{"compound": "H_i defect in amorphous In-Sn-Zn oxide, cation ratio In:Sn:Zn = 4:1:1", "system": "N = 150 atoms, sample 5", "method": "DD-PBE0 + transition-state theory with r2SCAN prefactors", "remark": "a learned potential made the glass; the activation energy is too high, to judge by measurements on In-Ga-Zn oxides", "activation energy Ea for diffusion of the defect with charge +1 between 100 and 400 °C [eV]": 1.23, "log10 of the pre-exponential factor of the diffusion coefficient in cm²/s, q = +1, from 100 to 400 °C": -1.3}